Computed values

Hf<sub>0.5</sub>Zr<sub>0.5</sub>O<sub>2</sub>:(Sc,F) in the polar Pca2₁ phase, 3.12% cation-site Sc and 1.56% anion-site F (stress-free, single Zr<sub>16</sub>Hf<sub>15</sub>ScO<sub>63</sub>F special quasirandom structure, collective polarization reversal through the nonpolar tetragonal intermediate) was studied in DFT-LDA (remark: the same calculation in r2SCAN+rVV10 missed its lab check; real films switch at far lower fields), where its E<sub>c</sub> (intrinsic, max. path slope, forward) equals 14.6 MV/cm and its theoretical intrinsic coercivity from the steepest slope of the polarization-reversal path, backward equals 14.1 MV/cm.
polar o-Hf<sub>0.5</sub>Zr<sub>0.5</sub>O<sub>2</sub> with 6.25% of the cations replaced by Ce (film orientation (001), biaxial strain +3%, one Hf<sub>15</sub>Zr<sub>15</sub>Ce<sub>2</sub>O<sub>64</sub> SQS, switching path: uniform, via Pbcm, oxygen through the cation planes) was studied in r2SCAN meta-GGA (remark: the same calculation in r2SCAN+rVV10 missed its lab check; real films switch at far lower fields), where its E<sub>c</sub> (intrinsic, max. path slope, forward) equals 15.9 MV/cm and its theoretical intrinsic coercivity from the steepest slope of the polarization-reversal path, backward equals 15.8 MV/cm.
Within r²SCAN+rVV10, wurtzite-structure AlN containing 8.33 at.% magnesium and 8.33 at.% zirconium relative to total cations (Al<sub>40</sub>Mg<sub>4</sub>Zr<sub>4</sub>N<sub>48</sub> SQS (one configuration), (0001) film strained biaxially by +2%, homogeneous +P to -P or reverse switching through the layered hexagonal structure) (remark: this method missed its lab check; real films switch at far lower fields) is found to have an E<sub>c</sub> (intrinsic, max. path slope, forward) of 20.6 MV/cm and a theoretical intrinsic coercivity from the steepest slope of the polarization-reversal path, backward of 20.4 MV/cm.
polar o-Hf<sub>0.75</sub>Zr<sub>0.25</sub>O<sub>2</sub> with 6.25% of the cations replaced by Ti (stress-free, single Hf<sub>23</sub>Zr<sub>7</sub>Ti<sub>2</sub>O<sub>64</sub> special quasirandom structure, collective polarization reversal through the nonpolar tetragonal intermediate) was studied in r2SCAN meta-GGA (remark: the same calculation in r2SCAN+rVV10 missed its lab check; real films switch at far lower fields), where its E<sub>c</sub> (intrinsic, max. path slope, forward) equals 11.5 MV/cm and its theoretical intrinsic coercivity from the steepest slope of the polarization-reversal path, backward equals 17.9 MV/cm.